First-principles data

crystal  symmetry  theory  transverse speed of sound in a polycrystal [km/s]  elastic Debye temperature [K]
Sr6Se2Te3S  Cm  PET-OMAD-S (machine-learned potential)  2.293  237.9
Cu3AlW10Ti2  Fmm2, No. 42  SevenNet-0 (machine-learned potential)  2.514  340.4
Ag3Sc3Te2Se4  C2/m, No. 12  PET-MAD-S 1.6+D3(BJ) (machine-learned potential)  1.906  224.4
CuAuK4AsP  Cm, No. 8  MACE-MPA-0 (machine-learned potential)  1.638  178.7
YLaNa2TeS3  Pm, No. 6  GGA-PBEsol  2.397  268.7
Hf4Mg4Sb3As  Amm2, No. 38  PET-OMat-S (machine-learned potential)  2.007  236.2
Al6RhIrNb4  P-3m1, No. 164  PET-OMat-S (machine-learned potential)  3.627  478.2
BaCaCdAs2  Cmc21  GGA-PBEsol  2.334  255.6
CuCdSi2P4  I-4, No. 82  r²SCAN  2.871  357.1
Cs2K2Mg4SbAs3  I4mm  HSE  1.978  207.2
Sn8Cu2Au3Pd  Pm, No. 6  PET-MAD-S 1.6 (machine-learned potential)  1.596  190.3
Ni4Pt5CoFe2  P1, No. 1  EAM (force field)  1.786  260.1
W2Mo2Ru10AgIr  Imm2  SevenNet-0 (machine-learned potential)  2.121  291.3
Ag3Sc3TeSe5  P31m, No. 157  PET-MAD-S 1.6+D3(BJ) (machine-learned potential)  1.987  236.5
Ba5Se2S2Te  Immm  MACE-MPA-0 (machine-learned potential)  2.206  218.8
Zn5MgGe3O12  P1, No. 1  rigid-ion Morse (force field)  2.645  375.5
BaSrIn4P4  P2/m  GGA-PBEsol  2.594  287.1
AlGaMgSe2STe  P1, No. 1  GGA-PBEsol  2.129  238.9
Sn3Ag4Ba2Ge  Amm2, No. 38  PET-MAD-S 1.6 (machine-learned potential)  1.800  201.9
Zr3Fe2Ir  P4/mmm  GGA-PBEsol  2.245  298.4
PtRu2Zr6Si6  Immm, No. 71  PET-OMAD-S (machine-learned potential)  3.456  449.3
V2NbTa3N3  P1, No. 1  MACE-MPA-0 (machine-learned potential)  2.956  423.2
In6Ga2Te6SeS  P1  PET-MAD-S 1.6 (machine-learned potential)  1.631  179.5
Ni2Ti2ZrHf3  I4mm, No. 107  PET-OMat-S (machine-learned potential)  2.021  258.8